Simulation summary

Crystal  Space group  Case  Theory  Remark  Result
PbAl2HfO6  P4/mmm  at 2 GPa  DFT-PBEsol  -  change in cell volume -0.931 %
TiSi3O8  P3m1, No. 156  -  BLYP  doubtful  electron band mass 4.75 m_0
wurtzite AlP  P63mc  +3% uniaxial strain along [1-100]  DFT-PBE  -  energy difference ΔE with respect to the unstrained lattice 7.187 meV/atom; σ (uniaxial, tension positive) 3.702 GPa
Mg4SSe3  Pm, No. 6  under uniaxial strain of -2.4% in the [001] direction  DFT-PBEsol  -  theoretical electronic band gap 2.63 eV
WMo2Si6  C222, No. 21  under uniaxial strain of -1% in the [100] direction  DFT-PBEsol  -  energy difference ΔE with respect to the unstrained lattice 1.671 meV/atom; σ (uniaxial, tension positive) -4.074 GPa
FeMoAs2  Pmn21, No. 31  -  DFT-PBE  -  theoretical electronic band gap 0.00 eV
ScGa3N4  P-6m2, No. 187  at 6 GPa  GW (G0W0 from PBE)  -  theoretical electronic band gap 2.01 eV
monoclinic cobalt diantimonide  -  -  DFT (r2SCAN)  doubtful: it includes the strain energy of another functional's geometry  relative total energy (Pnnm phase taken as zero) -7.71 meV/atom